Calculated properties

r2SCAN+SOC run on AuAg2 (I4/mmm), Cu_Ag center, sublattice concentration 1/18 finished: substitution energy = 0.3 eV
r2SCAN run on Ba2InSnAs (P21/m) finished: shear modulus (Hill average) = 15.28 GPa, Young's modulus (Hill average) = 38.38 GPa, Poisson's ratio (Hill average) = 0.256, longitudinal speed of sound in a polycrystal = 3.033 km/s, transverse speed of sound in a polycrystal = 1.738 km/s, elastic Debye temperature = 170.6 K
HSE06+D3(BJ) run on BiSbSe3 (Pmn21), sheet, 2 layers finished: calculated smallest direct gap = 1.471 eV, hole mass (harmonic mean over directions) = 0.686 m_e
r2SCAN+D3(BJ) run on Ti2Mo3Si3 (Ibam) finished: formation energy = -0.7 eV per atom
PET-OMat-S (machine-learned potential) run on BaLaSb (I4/mmm) finished: volume = 39 Å³ per atom
HISS run on SiO2 (Pmma) finished: calculated widest gap near the Fermi level = 8.146 eV, calculated gap between filled and empty levels = 8.146 eV; vs experiment: SiO2 (phase not stated): band gap = 9.0 eV (300 K)
PBEsol run on InGaAl2P4 (P2221), P_In⁰ center, 32-atom supercell, referenced to the pure elements finished: formation energy = 2.1 eV
HSE06 run on Ta2Mn3Ni (P63/mmc) finished: volume = 13 Å³ per atom
r2SCAN run on Ba2ZrMoO6 (I4/mmm), neutral O vacancy, 30-atom cell finished: mean outward shift of the defect site's first shell of neighbours = 0.046 Å, largest shift of a host atom = 0.114 Å
PET-OMat-S (machine-learned potential) run on RhCo5Ni2(100) slab (Pmmn), slab thickness = 6.0 Å finished: surface energy = 2.1 J/m²
AM05 run on IrRuO4 (P21/c) finished: density of states within about 0.4 eV of the Fermi level = 0.574 states/eV per atom
HSE06 run on LaPt4Zn (Cmmm) finished: density of states within about 0.4 eV of the Fermi level = 0.328 states/eV per atom
TM run on L12 TiPt3, Be_Pt center, sublattice concentration 1/24 finished: density of states within about 0.4 eV of the Fermi level = 0.874 states/eV per atom
PBEsol run on PdAs2O6 (P-31m), (11-20) surface, 9.8 Å film finished: ionization energy = 6.6 eV
HSE06 run on CaO3 (Aea2) finished: calculated smallest direct gap = 4.774 eV
r2SCAN run on Ca2Au4AgGa3 (P-4m2), V_Ga⁰ center (8-fold site), simulation box of 30 atoms finished: mean outward shift of the defect site's first shell of neighbours = 0.054 Å, largest shift of a host atom = 0.201 Å
r2SCAN run on Fe2Co3Pt3 (Pmmm), Cu_Fe center, sublattice concentration 1/8 finished: spin polarisation near the Fermi level = -59.39 %, largest spin moment on one atom = 3.300 μB
mBEEF run on PbAt2 (P63mc), sheet, 2 layers finished: electron effective mass = 0.21 electron masses
r2SCAN run on NbPtPd4 (Cmmm) finished: density of states within about 0.4 eV of the Fermi level = 0.652 states/eV per atom
PBEsol run on Y2Au3Al4Sn (C222), Zn_Al center (site 1 of 3), sublattice concentration 1/12 (remark: doubtful: it relaxed to a cell whose proportions differ from the given one's by over 8%) finished: density of states within about 0.4 eV of the Fermi level = 0.341 states/eV per atom
HSE06 run on ZrPd2O6(11-20) slab (P-31m), slab thickness = 10.2 Å finished: calculated band gap = 1.8 eV
PBEsol run on ScAgZn2 (F-43m), V_Zn⁰ center (next to 4 Sc and 4 Zn), 32-atom supercell, referenced to the pure elements finished: formation energy = 0.9 eV
r2SCAN run on HgSe (Pmn21) (remark: doubtful: it includes the strain energy of another functional's geometry) finished: formation energy = -0.2 eV per atom; vs experiment: HgSe (F-43m): formation enthalpy = -10.4 kcal/mol (298 K)
r2SCAN+rVV10+SOC run on SrLaY2Co (P4/mmm), V_Sr⁰ center, simulation box of 30 atoms finished: density of states within about 0.4 eV of the Fermi level = 1.088 states/eV per atom